First-principles data

Compound & Symmetry & System & Method & Result \\
\hline
W$_{2}$MoS$_{5}$Se & #8 & -1% [010] uniaxial strain & PET-MAD-S 1.6+D3(BJ) (machine-learned potential) & elastic strain energy 1.228 meV/atom; longitudinal stress in uniaxial tension (+) or compression (−) -2.219 GPa \\
orthorhombic Ca$_{2}$Si & #62 & +5.4% [100]/[010] shear strain & PBE+D3(BJ) & elastic strain energy 8.851 meV/atom; shearing stress (τ) 1.946 GPa \\
Ti$_{2}$N$_{2}$O & #36 & +1.5% (010) biaxial strain, out-of-plane dimension fixed & GGA-PBEsol & elastic strain energy 6.059 meV/atom; half-trace of the in-plane stress tensor (compression negative) 4.199 GPa \\
Sc2AlN3 & C2/c & +1.5% biaxial strain in the (100) plane, other dimensions held & PET-MAD-S 1.6 (machine-learned potential) & elastic strain energy 7.742 meV/atom; half-trace of the in-plane stress tensor (compression negative) 7.653 GPa \\
t-Se & - & (0001) plane strained biaxially by -3.6% & PBE+D3(BJ) & elastic strain energy 7.536 meV/atom; half-trace of the in-plane stress tensor (compression negative) -1.444 GPa \\
Cd$_{2}$SSe & #115 & +3.6% [100]/[001] shear strain & PBE+D3(BJ) & elastic strain energy 2.352 meV/atom; shearing stress (τ) 0.782 GPa \\
InAlPSb & #156 & (10$\bar{1}$0) plane strained biaxially by +1% & PET-OMat-S (machine-learned potential) & elastic strain energy 1.529 meV/atom; half-trace of the in-plane stress tensor (compression negative) 0.877 GPa \\
ScHf$_{3}$ & #194 & +1.6% uniaxial deformation along [0001], cell otherwise fixed & PET-OMAD-S (machine-learned potential) & elastic strain energy 2.625 meV/atom; longitudinal stress in uniaxial tension (+) or compression (−) 2.403 GPa \\